* TaAlPb2O6 [P4/mmm]: HSE06@PBE theoretical bandgap 2.82 eV
* Al3As2Sb [P3m1]: PET-MAD-S 1.6 (machine-learned potential) (remark: without LO-TO splitting) highest-frequency Γ mode without LO–TO splitting 366 1/cm